DFT results

Compound & Symmetry & Method & Plasma frequency [eV] & Rms Fermi velocity [×10⁵ m/s] & Resistivity times mean free path [×10⁻¹⁶ Ω m²] & Lowest plasma frequency [eV] & Highest plasma frequency [eV] & Resistivity times mean free path along best axis [×10⁻¹⁶ Ω m²] \\
\hline
CoIrRhTi & Pmmm & r2SCAN & 4.42 & 3.90 & 10.4 & 2.98 & 5.26 & 7.33 \\